PBEsol run on (11-20) NiCuAl surface (P3m1, No. 156), slab thickness = 4.0 Å finished: density of states within about 0.2 eV of the Fermi energy = 0.983 states/eV per atom
PBE+D3(BJ) run on ordered Hf0.75Ti0.25S2 (P2/m, No. 10) finished: computed maximum bandgap in the neighbourhood of the Fermi energy = 0.344 eV, computed E_LUMO − E_HOMO = 0.344 eV
PBE run on (110) PdZnAl surface (F-43m, No. 216), slab thickness = 10.4 Å finished: density of states within about 0.2 eV of the Fermi energy = 0.424 states/eV per atom
PBE+D3(BJ) run on TiSbSe2Te2 (Pm, No. 6) finished: volume = 26.1 Å³ per atom